Calculated properties

Task: estimate the DFT-PBE result for La7Pd3 (P63mc).
Answer: DOS near E_F (about ±0.4 eV) 1.256 states/eV per atom